First-principles data

Within GGA-PBEsol, the (11-20) surface of FeCo4Ni (space group P3m1) (6.1 Å film) is found to have a DOS within ~0.2 eV of E_F of 1.161 states/eV per atom, a spin polarization near E_F of -68.86 % and a largest on-site spin moment of 2.920 μ_B.
Within r2SCAN+rVV10, the (010) surface of Ba2SrAg (space group Pnma) (5.5 Å film) is found to have a DOS within ~0.2 eV of E_F of 1.200 states/eV per atom.
Within HSE06 hybrid DFT, rhombohedral Sc2Ag2C (space group R-3m) is found to have a DOS within ~0.2 eV of E_F of 0.330 states/eV per atom.
Within LDA+SOC, tetragonal Np (neptunium) (space group P4/nmm) is found to have a DOS within ~0.2 eV of E_F of 2.447 states/eV per atom.
tetragonal YTi2Ir2 (100) (space group I4/mmm) (t_film = 4.2 Å) was studied in HSE06 hybrid DFT, where its DOS within ~0.2 eV of E_F equals 0.821 states/eV per atom.
tetragonal MoMn2Ga (space group P4/mmm) was studied in TM (remark: doubtful), where its DOS within ~0.2 eV of E_F equals 0.810 states/eV per atom, its average band velocity magnitude at E_F equals 2.317 10⁵ m/s, its spin polarization near E_F equals 41.04 % and its largest on-site spin moment equals 2.976 μ_B.
triclinic Au2Cu13 (001) (space group P-1) (t_film = 11.0 Å) was studied in HSE06 hybrid DFT, where its DOS within ~0.2 eV of E_F equals 0.260 states/eV per atom.
The (110) surface of Ca5AuZn4 (space group P4/mmm) (7.6 Å film) was studied in GGA-PBEsol, where its DOS within ~0.2 eV of E_F equals 0.819 states/eV per atom.
The (110) surface of BaLa3 (space group P4/mmm) (10.5 Å film) was studied in HSE06 hybrid DFT, where its DOS within ~0.2 eV of E_F equals 1.411 states/eV per atom.
Within rVV10, tetragonal CaRh2Si2 (100) (space group I4/mmm) (t_film = 6.1 Å) (remark: doubtful) is found to have a DOS within ~0.2 eV of E_F of 0.545 states/eV per atom.
The (11-20) surface of Ag3Cu4 (space group R-3m) (4.1 Å film) was studied in WC (remark: doubtful: the k-mesh, or the interpolation on it, may be too coarse), where its DOS within ~0.2 eV of E_F equals 0.267 states/eV per atom.
Within N12, tetragonal TaNb4Mn5 (101) (space group P4/mmm) (t_film = 8.9 Å) is found to have a DOS within ~0.2 eV of E_F of 0.821 states/eV per atom.
tetragonal Mg4Sc5Rh (101) (space group P4/mmm) (t_film = 9.6 Å) was studied in r2SCAN meta-GGA (remark: doubtful), where its DOS within ~0.2 eV of E_F equals 1.229 states/eV per atom.
Within GGA-PBEsol, the (100) surface of EuAu2Ge2 (space group I4/mmm) (4.4 Å film) (remark: doubtful) is found to have a DOS within ~0.2 eV of E_F of 1.222 states/eV per atom.
cubic VRu2Zn (110) (space group Fm-3m) (t_film = 8.4 Å) was studied in SOGGA, where its DOS within ~0.2 eV of E_F equals 0.835 states/eV per atom.
Within r2SCAN meta-GGA, Zr2PbC MAX phase (11-20) (t_film = 8.4 Å) is found to have a DOS within ~0.2 eV of E_F of 0.482 states/eV per atom.